Computed values

According to PBEsol, MoN (space group I4/mmm, #139) (on the lattice of CrN) has a DOS within ~0.4 eV of EF of 0.640 states/eV per atom.